Simulation summary

r2SCAN run on amorphous oxide of Ga and Zn in the atomic ratio 5:1, O atom (bonded to 3 Ga; 3.43 Å from the defect) at an O vacancy (charge +2; the missing O was bonded to 2 Ga and 1 Zn; nearest metals Ga at 2.1 Å, Ga at 2.5 Å, Zn at 2.6 Å, Ga at 2.9 Å and Ga at 3.3 Å) (remark: not checked against measurements; a learned potential made the glass; includes a lasting rearrangement of the glass; without the cell's charged background, about 0.2 eV higher per unit of positive charge; with the core hole its sign may differ) finished: initial-state O 1s binding-energy shift (relative to its element's mean in the defect-free film) = 0.15 eV, initial-state O 1s binding-energy shift (relative to the same atom without the defect) = -0.06 eV
HSE06-D3(BJ)//r2SCAN+rVV10 run on HfF4(100) + 1 HfF4 unit, ligand transfer F* + Hhfac → hfac* + HF, which hands hfac to the added Hf atom (originally bonded to 6 F), surface unit cell of 1.52 nm² (remark: not checked against measurements) finished: energy of the most strongly bound state found (relative to the separated reactants) = -1.22 eV
ωB97X-D3(BJ) run on the gas-phase ligand exchange CrO2Cl2 + AlH(CH3)2 → CrH(O)2Cl + Al(CH3)2Cl finished: Al-Cl distance (new bond in the second product) = 2.11 Å, Al-Cl Mayer bond order (new bond in the second product) = 1.14, Hirshfeld charge on the Al in the second product = 0.58 e
harmonic transition-state theory on optB88-vdW//rev-vdW-DF2 run on Cl-transfer step from adsorbed SiCl4 to the Mo(111) surface, SiCl4* → SiCl3* + Cl* (remark: the same calculation in rev-vdW-DF2 missed its lab check on barriers; it probably has a faster way to split; no saddle, as the path falls straight to the products; a reactant or product has no intact minimum; further bonds break past the saddle) finished: log10 of the backward rate constant in s⁻¹ (300 °C, per site at unit coverages) = -10.7